Within r2SCAN meta-GGA, interstitial F in amorphous In-Ga-Zn oxide (In:Ga:Zn = 1:2:1) (at a site where it rests at charge -1 as a fluoride ion, with F bonded to Ga at 1.91 Å, Fermi level at the conduction band minimum, against ½F2) (remark: a learned potential made the glass; not checked against measurements; one site in one model) is found to have an energy of formation for charge state -1 of -3.17 eV.
The nitrogen self-interstitial in w-AlN (charge state +1, S = 1, approximately Cs symmetry) was studied in HSE06 hybrid DFT (remark: such values missed their lab check; not corrected for spin contamination; values under 150 MHz may be the supercell's), where its D_SS equals 19031 MHz and its magnitude of the transverse zero-field splitting from dipolar spin-spin coupling alone equals 7 MHz.
Within HSE06 hybrid DFT, defect complex of an oxygen vacancy and an added sulfur atom near the a-Al2O3/a-InGa3Zn2O8 heterointerface (a-InGa3Zn2O8 side of interface 1, d = 0.3 Å) (remark: one site in one model) is found to have an integrated spin density in charge state +4 of 0.00 μB, a shortest bond distance from the S atom, to a neighbouring O, charge state +4 of 1.533 angstrom and an intrinsic atomic orbital (IAO) partial charge of S in charge state +4 of 1.02 e.
1-dimethylamino-2-propanol adsorbed on α-cristobalite SiO2(101) with 4.9 single silanols per nm² (coverage 0.61 per nm², intact) was studied in r2SCAN+rVV10, where its shortest O-H···N hydrogen bond length, from surface H to acceptor N equals 1.56 angstrom, its maximum change in C–O bond length upon adsorption equals 0.018 angstrom and its maximum change in C–N bond length upon adsorption equals 0.014 angstrom.
Within RPBE//rev-vdW-DF2, the reaction Mo(N(CH3)2)2* + H* → Mo(N(CH3)2)* + HN(CH3)2* on Si-terminated Mo3Si(110) (remark: this method puts whole depositions too far uphill) is found to have a reaction energy for separately adsorbed reactants and products of -0.14 eV.
Within a collision-limit estimate on CCSD(T)//PBE0-D3(BJ), the gas-phase reaction InCl3(py) → InCl3 + pyridine (py: pyridine) (remark: not checked against measurements) is found to have a log₁₀ of the upper-bound high-pressure-limit rate coefficient in s⁻¹ at 200 °C of 2.6, a log₁₀ of the upper-bound high-pressure-limit rate coefficient in s⁻¹ at 300 °C of 5.3 and a log₁₀ of the upper-bound high-pressure-limit rate coefficient in s⁻¹ at 400 °C of 7.2.
A rhodium-for-lanthanum substitution in hexagonal La2O3 was studied in DD-RSH-CAM (remark: less sure for a partly filled d or f shell; r2SCAN misplaces the host's 4f levels; the host's gap may be too wide), where its (2-/3-) triple acceptor level above the valence band equals 4.81 eV, its (2-/3-) triple acceptor level below the conduction band equals 1.47 eV, its (3-/4-) transition level above the valence band equals 5.07 eV and its (3-/4-) transition level below the conduction band equals 1.21 eV.
Within RPBE + harmonic transition-state theory on rescaled r2SCAN geometries and vibrations, H_i diffusion in V (space group Im-3m) (tunneling neglected, 1 bar H2, assuming a dilute solution and no compound formation) (remark: the same calculation in r2SCAN missed its lab check on activation energies; run without spin, though r2SCAN would give the crystal moments; rough, as the barrier is comparable to kT) is found to have a log₁₀ of the permeability Φ (atoms m⁻¹ s⁻¹) at 800 °C of 19.7.
Within rev-vdW-DF2//r2SCAN+rVV10, the reaction N-H* + SiH3(NiPr2) → N-SiH2(NiPr2)* + H2 (first ligand exchange) on β-Si3N4(0001) (NH2: 6.0/nm², NH: 6.0/nm²) (1.50 nm² surface cell) (remark: not checked against measurements) is found to have a reactant E_ad (negative for exothermic adsorption) of -0.49 eV, a reaction energy after byproduct desorption, relative to the separated reactants of -0.90 eV, an overall reaction energy at the most favourable site found (isolated reactants → isolated products) of -0.94 eV, an E(adsorbed products before desorption) − E(separated reactants) of -0.99 eV and a ΔE for desorption of the volatile product of 0.08 eV.
F on O's site in amorphous In-Ga-Zn oxide (In:Ga:Zn = 5:1:6) (charge +1, as a fluoride ion, with F bonded to Zn at 2.06 Å, In at 2.20 Å) was studied in r2SCAN meta-GGA (remark: a learned potential made the glass), where its highest harmonic LVM wavenumber of the defect in a rigid host equals 323 cm⁻¹ and its AIM charge q(F) of that atom equals -0.81 e.
a Si dangling bond (backed by two Ge and one Si) near the interface of HfO2/SiO2 on Si0.75Ge0.25(001) strained to Si (0.6 Å into the Si0.75Ge0.25 from interface 4, the lower (001) face of Si0.75Ge0.25 against SiO2, total charge -1, reaction: Si-H + H in a bond of the channel → bare Si + H2) was studied in HSE06 hybrid DFT (remark: one path at one site in one model; the bonds that change differ from those named; this method missed its lab check), where its energy of the initial state relative to the neutral dangling bond alone, H2 in the gas and an electron at the conduction edge of Si0.75Ge0.25 equals -0.74 eV, its energy of the transition state relative to the neutral dangling bond alone, H2 in the gas and an electron at the conduction edge of Si0.75Ge0.25 equals 0.33 eV and its energy of the final state relative to the neutral dangling bond alone, H2 in the gas and an electron at the conduction edge of Si0.75Ge0.25 equals -0.05 eV.
A Ga atom (bonded to 5 O; 3.62 Å from the defect) at interstitial H (charge -1; as a hydroxyl; nearest metals In at 2.6 Å, In at 2.7 Å, Ga at 2.9 Å, Ga at 3.0 Å and Ga at 3.2 Å) in a-In-Ga-O (cation ratio In:Ga = 1:2) was studied in r2SCAN meta-GGA (remark: not checked against measurements; a learned potential made the glass; metals trap two of the electrons, and in HSE06 such forms are almost never as stable as charge +1; includes a lasting rearrangement of the glass; without the cell's charged background, about 0.2 eV higher per unit of positive charge; with the core hole its sign may differ), where its Ga 1s binding energy shift in the initial-state approximation, relative to the Ga mean in the pristine film equals -0.14 eV and its initial-state chemical shift of the Ga 1s XPS binding energy from the same atom's defect-free value equals -0.05 eV.
an isolated neutral He–Mg atom pair (most stable electronic state found within the spin-unrestricted approach) was studied in scalar-relativistic r2SCAN, where its ⟨S²⟩ at 2 Å equals 0.00, its ⟨S²⟩ at 2.2 Å equals 0.00, its ⟨S²⟩ at 2.4 Å equals 0.00, its ⟨S²⟩ at 2.6 Å equals 0.00, its ⟨S²⟩ at 2.8 Å equals 0.00 and its ⟨S²⟩ at 3 Å equals 0.00.
P on Ge's site next to a vacancy of Si in zinc-blende SiGe (space group F-43m) (an ordered alloy, charge -1, spin 1, about C3v symmetry, nucleus: Ge with 4 Si at 2.40 to 2.42 Å, 4.12 Å from the atom with the most spin, mean of 6 alike) was studied in DD-PBE0 on HSE06 geometries (remark: the ground state is unsure; the isotropic part lacks core polarization), where its a_iso(⁷³Ge) equals -4.33 MHz and its anisotropic ⁷³Ge hyperfine coupling constant b (A∥ = a + 2b) equals -0.90 MHz.
rutile TiO2 with 4 interstitial H and 1 Ti vacancy in 16 formula units (stress-free C2/m cell, most stable ordering found, in the frame of the ideal rutile cell with a ≤ b) was studied in DFT-LDA (remark: not checked against measurements; functionals disagree on whether it's polar; undoped rutile TiO2 comes out much too soft; includes local shifts around the defects), where its polarization estimated from nominal ionic charges equals 0.0 μC/cm2.
The reaction CH3S* + H* → MeSH at a full inhibitor layer of methanethiol (bound by MeSH + OH* → CH3S* + H2O; 4.5 per nm²) on amorphous Al2O3 with 7.2×10¹⁴ OH/cm² (1.11 nm² surface unit cell) was studied in optB88-vdW//r2SCAN+rVV10 (remark: r2SCAN+rVV10 missed its lab check on layers' densities and losses; one patch of a glass that a learned potential made; the slab has a lower form), where its ΔE_rxn to the adsorbed products equals 0.80 eV, its ΔE_r (gaseous product desorbed) equals 1.95 eV and its reaction energy for desorption of the gaseous product equals 1.15 eV.
gaseous HfCl3(NHMe) (name: trichloro(methylamido)hafnium) was studied in ωB97M-V without VV10//ωB97X-D3(BJ), where its dipole moment equals 3.02 D.
Within rev-vdW-DF2, a single Al adatom on Si(100)-(2×1), with one H on each dimer atom (remark: the same calculation in r2SCAN+rVV10 missed its lab check on metal adatoms) is found to have an atomic adsorption energy with respect to the isolated atom (negative means binding) of -1.203 eV.
*O3 → *O2 + *O over Rh(211) was studied in RPBE//rev-vdW-DF2 (remark: not checked against measurements), where its reaction energy for separately adsorbed reactants and products equals -2.73 eV.
An O atom (bonded to 1 Ga and 3 Zn; 3.90 Å from the defect) at an O vacancy (charge +2; the missing O was bonded to 1 Ga and 3 Zn; nearest metals Zn at 2.0 Å, Zn at 2.5 Å, Zn at 2.7 Å, Ga at 2.8 Å and Ga at 3.1 Å) in a-InGaZnO (In:Ga:Zn = 1:3:6) was studied in r2SCAN meta-GGA (remark: not checked against measurements; a learned potential made the glass; includes a lasting rearrangement of the glass; without the cell's charged background, about 0.2 eV higher per unit of positive charge; with the core hole its sign may differ), where its O 1s binding energy shift in the initial-state approximation, relative to the O mean in the pristine film equals -0.11 eV and its initial-state chemical shift of the O 1s XPS binding energy from the same atom's defect-free value equals -0.26 eV.
Within r2SCAN+rVV10, an O atom (in C6H5CoO; bonded to C, and to 2 W of the surface) of reacted CoCp(CO)2 (split into C6H5CoO (on W) and CO (on W)) on bare W(110) (coverage 0.88 per nm²) (remark: other products may be lower) is found to have a bond length d(O-C) of 1.38 angstrom, a smallest r(O–W) to a substrate atom of 2.12 angstrom, a max. O-W bond length (adsorbate-substrate) of 2.35 angstrom and a height above the topmost non-hydrogen atom of the adsorbate-free surface of 1.8 angstrom.
the reaction SiN(C(CH3)(NCH(CH3)2))(CH(CH3)2)* → iPr-amd* + Si* on Ni-terminated δ-Ni2Si(100) (axes b < a < c) (iPr-amd: N,N'-diisopropylacetamidinate) was studied in r2SCAN+rVV10//rev-vdW-DF2 (remark: the same calculation in rev-vdW-DF2 missed its lab check; the surface itself rearranges), where its intrinsic activation energy of the surface step, from the adsorbed reactant equals 0.98 eV.
Within r2SCAN-D4//ωB97X-D3(BJ), bond scission in a free CoH(CO)2 molecule to form CoH(CO) and CO (remark: not checked against measurements) is found to have a ΔE_diss(0 K) of 1.27 eV.
Lithium in an interstitial position in β-SiC (in the lowest-lying minimum on its diffusion path) was studied in DFT (PBEsol) (remark: not checked against measurements), where its charge-state +1 relaxation volume, Fermi level pinned to the valence band edge equals 4.9 Å^3 and its relaxation volume in charge state +1 with the Fermi level at the conduction band minimum equals 4.2 Å^3.
The reaction O-H* + MoCl5 → O-MoCl4* + HCl at a full inhibitor layer of butanethiol (bound by BuSH + OH* → C4H9S* + H2O; 4.1 per nm²), less one molecule per cell, on a-WO3 with 4.1 OH/nm² (W native oxide model) (A = 1.46 nm², P = 10 Pa) was studied in transition-state theory on r2SCAN+rVV10 (remark: not checked against measurements; from a constrained structure, not a true saddle; one patch of a glass that a learned potential made; the constraint may raise the top; the true top may be higher; with estimated vibrations), where its log10 of the attempt frequency for reaction from the adsorbed state in s⁻¹ at 400 °C equals 13.2 and its log10 of the rate constant from the adsorbed state in s⁻¹ at 400 °C equals 0.3.
Within r2SCAN on r2SCAN+rVV10 geometries, a surface Ti atom (bonded to 8 Si, and to F of the adsorbate; 2.1 Å below the adsorbate-free surface's top heavy atom) beside intact adsorbed MoF6 on pristine (001) facet of C54-type TiSi2 (coverage 0.64 × 10¹⁴ cm⁻²) (remark: the thin slab distorts; the surface is metastable, as it has a lower form; partly dissociated, with a bond stretched by over 18%; at best metastable, as a reacted form is lower; a bond of the surface opens) is found to have a Q_Bader of Ti (ground state) of 1.36 e and a Bader charge on Ti in the core-hole state, including the charge of the hole of 0.95 e.
Within r2SCAN+rVV10, layered hexagonal ZnO doped with 58.3 cat% Mg, held flat (fully relaxed Mg28Zn20O48 supercell, one special quasi-random structure) is found to have a Bader charge of Mg (average) of 1.74 e, a Bader charge of Zn (average) of 1.29 e and a Bader charge of O (average) of -1.55 e.
Within ωB97M-V//ωB97X-D3(BJ), the gas-phase dissociation TaF2⁺ → TaF⁺ + F (remark: not checked against measurements) is found to have a D(0 K) of 6.13 eV.
Ce-doped tetragonal ZrO2 (P42/nmc) with 6.25% of the cation sites substituted (on a (111) polar-phase template at -1% epitaxial strain, in its own energetically favored orientation, one Zr30Ce2O64 quasirandom configuration) was studied in DFT (PBEsol) (remark: not checked against measurements), where its mean optical dielectric constant equals 5.74.
the Si adatom on Rh-terminated Pnma Rh2Si(100) (ideal cut, lowest-energy termination) was studied in RPBE + transition-state theory with r2SCAN vibrations (remark: the same calculation in r2SCAN missed its lab check on pure metals' adatoms), where its log10[D_d (cm²/s)] across [010] at T = 300 °C equals -10.9, its log10 of the surface-layer thickness–diffusivity product for mass transport (δD, cm^3 s^-1), 100 °C, across [010], at exact stoichiometry equals -42.4, its log10 of the surface-layer thickness–diffusivity product for mass transport (δD, cm^3 s^-1), 300 °C, across [010], at exact stoichiometry equals -30.6 and its log10 of the surface-layer thickness–diffusivity product for mass transport (δD, cm^3 s^-1), 400 °C, across [010], at exact stoichiometry equals -27.4.
A Si atom (bonded to 1 O at 1.62 Å, 2 N at 1.75 to 1.76 Å and 1 Si at 2.32 Å; 1.4 Å from the defect's centre; 2.0 Å into the amorphous SiO2 from the interface at the Si face (0001) of 4H-SiC) at an O vacancy (charge 0; 3.0 Å into the amorphous SiO2 from the interface at the Si face (0001) of 4H-SiC) in a stack of nitrogen-containing SiO2 on the ±(0001) surfaces of 4H-SiC was studied in r2SCAN ΔSCF on HSE06 geometries (remark: atoms' shifts narrowly missed their lab check; one small model of the interface; the frozen core made Si's shifts 12% too large in test molecules), where its Si 2p binding energy shift with respect to the same atom without the defect equals -0.91 eV.
the gas-phase dissociative electron attachment e⁻ + AlCl(NH2) → AlCl + NH2⁻ was studied in CCSD(T)//ωB97X-D3(BJ) (remark: not checked against measurements), where its thermochemical threshold E_th(0 K) equals 1.74 eV.